Simulation summary

compound & space group & system & theory & remark & isotropic ⁴³Ca hyperfine coupling a [MHz] & anisotropic ⁴³Ca hyperfine constant b (A∥ = a + 2b) [MHz] \\
\hline
aluminum nitride & - & Ti_Al–Ca_Al, charge +1, spin 1/2, about C1 symmetry, nucleus: Ca with 5 N at 2.16 to 2.84 Å, part of the defect, 2.21 Å from the atom with the most spin & DD-PBE0 on HSE06 geometries & the isotropic part lacks core polarization & -17.1 & -8.58 \\
wurtzite GaN & P63mc & Ca on Ga's site next to Mn on Ga's site, charge +1, spin 1, about Cs symmetry, nucleus: Ca with 4 N at 2.21 to 2.29 Å, part of the defect, 3.18 Å from the atom with the most spin & PBEsol on HSE06 geometries & the isotropic part lacks core polarization & -1.55 & -0.21 \\